HSE06 on r2SCAN geometries predicts that an O atom (bonded to 3 In and 1 Ga; 3.74 Å from the defect) at interstitial H (charge +1; as a hydroxyl; nearest metals Ga at 2.3 Å, In at 2.7 Å, Ga at 3.1 Å, In at 3.3 Å and Ga at 3.3 Å) in In-Ga-O in the amorphous phase (In:Ga at. ratio 1:2) (remark: such values missed their lab check; a learned potential made the glass) has a ¹⁷O NMR quadrupolar coupling parameter C_Q of 2.00 MHz.

HSE06 + transition-state theory with a kT/h prefactor predicts that a regular Hf-O bond near the o-Hf0.5Zr0.5O2(100)/a-Al2O3 interface (0.0 Å into the amorphous Al2O3 from interface 1, total charge 0, reaction: among the atoms of Hf-O + H2, a step that breaks Hf-O and H-H and forms Zr-H, Al-H and O-H) (remark: one path at one site in one model; a more direct path may be much lower; more than one step, with one saddle converged; not checked against measurements) has a common logarithm of the forward rate coefficient in s⁻¹, with zero-point correction, at 125 °C of -12.2, a common logarithm of the forward rate coefficient in s⁻¹, with zero-point correction, at 400 °C of -1.7, a log10(k_rev/s⁻¹) with zero-point energy correction at 125 °C of -3.8 and a log10(k_rev/s⁻¹) with zero-point energy correction at 400 °C of 3.3.